1. Bi1 In3 Pb2 S8 in #12, (001) slab: r2SCAN γ_surf 0.17 J/m²
2. Mg3 Sb2 in #10, (100) slab: r2SCAN γ_surf 0.42 J/m²
3. At3 Li1 Pb1 in #156, (01-11) slab: r2SCAN+rVV10 (remark: perhaps lowered by a distortion) γ_surf 0.26 J/m²
4. Ga1 Li1 Sb2 in #29, (012) slab: r2SCAN+rVV10 γ_surf 0.47 J/m²
5. WO3 in P4/nmm, (001) surface: r2SCAN+rVV10 γ_surf 0.52 J/m²
6. MgCd3Se4 in P-43m, (331) surface: r2SCAN γ_surf 0.53 J/m²
7. C5 Y4 in #55, (210) slab: r2SCAN γ_surf 1.33 J/m²
8. Au3SbS3 in R3c, (10-11) surface: r2SCAN+rVV10 (remark: may be polar) γ_surf 0.64 J/m²